Crystal, Symmetry, Case, Method, Remark, Q at fixed vacancy concentration [eV]
RhAl, Pm-3m, "Re migration by the vacancy mechanism, on Rh's site, paired with a vacancy of Rh", DFT (r2SCAN), this method missed its lab check, 4.71
Mo3Al, Pm-3n, "Ag migration by the vacancy mechanism, on Mo's site, paired with a vacancy of Mo", optB86b-vdW on r2SCAN geometries, the same calculation in r2SCAN missed its lab check; an upper bound, 2.22